Calculated properties

Compound; Space group; Theory; E_f [eV per atom]
HfNbFe4Sn2; P4/mmm; DFT (r2SCAN); -0.07